crystal  symmetry  method  bulk modulus [GPa]
Sc2CaSnO6  R3  MACE-MPA-0 (machine-learned potential)  146